First-principles data

* Ga₂Al₃P₄As [No. 8]: DFT-PBE (remark: doubtful: it includes the strain energy of another functional's geometry) formation enthalpy -0.52 eV/atom
* Cs2PtCl3I3 [R3m], (11-20) surface, 8.0 Å film: DFT-PBE EA 4.57 eV
* beta-Sn3N4 [P63/m]: PET-OMat-S+D3(BJ) (machine-learned potential) volume 16.8 Å^3/atom
* InAlAsSb [No. 160]: DFT-PBE a-axis lattice constant 4.385 Å, c-axis lattice parameter 21.36 Å, density ρ 4.741 g/cm³, avg. NN distance r_NN 2.582 Å, shortest interatomic distance 2.479 Å